Calculated properties

Cu4Al2InBS8 (C2), -1% (001) biaxial strain by r2SCAN -> volume 17.7 Å^3/atom
Ti4TaCrSi4 (titanium tantalum chromium silicide) (P3m1) by HSE06 (remark: doubtful) -> volume 17.7 Å^3/atom
CdMg3S3Se (Amm2) by PBEsol -> volume 23.9 Å^3/atom
MoRu12 intermetallic (Im-3), -0.75% (001) biaxial strain by PET-OMat-S (machine-learned potential) -> volume 14.3 Å^3/atom
LiNaTa2O6 (lithium sodium tantalum oxide) (Amm2) by MACE-MPA-0 (machine-learned potential) -> volume 12.7 Å^3/atom
MnCoLi2 intermetallic (P4/mmm) by PET-OMat-S (machine-learned potential) -> volume 12.8 Å^3/atom
Rb4CsI5 (rubidium cesium iodide) (Immm) by PET-OMat-S+D3(BJ) (machine-learned potential) -> volume 50.8 Å^3/atom
In5N2Sb3 (Imm2), under 1 GPa by PBEsol -> volume 22.6 Å^3/atom
CuPd6Sb2 (copper palladium antimonide) (P-62m) by PET-OMat-S (machine-learned potential) -> volume 16.6 Å^3/atom
Mn2FeCoC4 (manganese iron cobalt carbide) (I-4) by MACE-MPA-0 (machine-learned potential) -> volume 9.2 Å^3/atom
HfZn intermetallic (P4/nmm) by SevenNet-l3i5 (machine-learned potential) (remark: doubtful: it relaxed to a cell whose proportions differ from the given one's by over 8%) -> volume 18.5 Å^3/atom
Mo2As3 (C2/m), +1.6% biaxial strain in the (001) plane by r2SCAN -> volume 17.9 Å^3/atom